Calculated properties

[r2SCAN+rVV10] initially bare Pt(111), after adsorbing 1.2 I per nm², 0.80 nm² cell (remark: r2SCAN+rVV10's magnetism here may be an artefact): mean Bader charge on adsorbed I coordinated to 3 Pt at the fcc site = 0.14 e, average bond distance r(I–Pt) at the fcc adsorption site (added I coordinated by 3 Pt) = 2.662 Å
[DFT (r2SCAN)] an extra H atom in amorphous TiN, in one cell, at the most stable site, with nearby atoms Ti 1.85, Ti 1.90, Ti 1.91 Å away (remark: a learned potential made the glass): Bader charge on H = -0.56 e, approximate partial volume of H = 0.5 Å³, maximum atomic displacement in the host (occurring for Ti) = 0.04 Å
[LAK on r2SCAN geometries] amorphous InGaZnO4, O atom (bonded to 1 In, 1 Ga and 2 Zn; 3.00 Å from the defect) at an O vacancy (charge 0; the missing O was bonded to 1 In, 2 Ga and 1 Zn; nearest metals In at 1.6 Å, Zn at 2.0 Å, Ga at 2.3 Å, Ga at 2.5 Å and Ga at 2.8 Å) (remark: such values missed their lab check; a learned potential made the glass): ¹⁷O quadrupole coupling C_Q (eQV_zz/h) = 2.48 MHz
[B3LYP-D4/C-PCM with no outer waters] aqueous [Ga(N2H5)(OH)(H2O)4]³⁺, octahedral, singlet, ligand bound by 1 amine N, protonated at amine N; ligand, in any protonation state: hydrazine: length of the O–H bond to the most positive H atom = 0.974 Å, zero-point vibrational energy = 485.8 kJ mol⁻¹, gallium coordination number (CN) = 6